Calculated properties

Compound; Symmetry; Functional; Formation energy from the elements [eV per atom]
Nb₃C₂N; P-3m1; r2SCAN; -0.80